| Compound | Symmetry | System | Functional | Result |
|---|---|---|---|---|
| AlInP2 | P-4m2 | phosphorus-site oxygen (OP) | HSE06 | nearest-neighbour distance dNN of O (neighbour: Al), charge +1 1.79 Å; O off-site displacement, q = +1 0.53 Å; nearest-neighbour distance dNN of O (neighbour: Al), charge -1 1.76 Å; O off-site displacement, q = -1 0.96 Å |
| Al8As7Sb | F-43m | arsenic-site oxygen (OAs), ordered alloy, 24g site, 4 Al neighbours at a mean 2.47 Å | DD-RSH-CAM | nearest-neighbour distance dNN of O (neighbour: Al), charge +1 1.91 Å; O off-site displacement, q = +1 0.67 Å; nearest-neighbour distance dNN of O (neighbour: Al), charge -1 1.73 Å; O off-site displacement, q = -1 1.04 Å |
| AlAs8Ga7 | F-43m | oxygen interstitial (O(i)), alloy with an ordered atomic arrangement | DD-RSH-CAM | nearest-neighbour distance dNN of O (neighbour: Al), charge 0 1.69 Å; nearest-neighbour distance dNN of O (neighbour: Al), charge -2 1.82 Å |